{"compound": "BiK3O4", "space_group": "P-1, no. 2", "method": "r2SCAN", "net magnetic moment [μB/atom]": 0.0}
{"compound": "Zn5Ni6La3", "space_group": "Immm, no. 71", "method": "r2SCAN+rVV10", "net magnetic moment [μB/atom]": 0.0}
{"compound": "Y27SnN26", "space_group": "Fm-3m", "method": "r2SCANh", "remark": "the magnetic order is undecided", "net magnetic moment [μB/atom]": 0.0}
{"compound": "AlHo3N", "space_group": "Pm-3m, no. 221", "method": "r2SCAN", "remark": "4f moments left out", "net magnetic moment [μB/atom]": 0.0}
{"compound": "Ca16Ge16PN31", "space_group": "C2, no. 5", "method": "r2SCANh", "net magnetic moment [μB/atom]": 0.0}
{"compound": "Tl2KBS3", "space_group": "P2_1/m, no. 11", "method": "r2SCAN+rVV10", "net magnetic moment [μB/atom]": 0.0}
{"compound": "fluorite-type Ga2Pt", "method": "r2SCAN", "net magnetic moment [μB/atom]": 0.0}
{"compound": "VCaO2", "space_group": "R-3m, no. 166", "method": "r2SCAN", "net magnetic moment [μB/atom]": 0.0}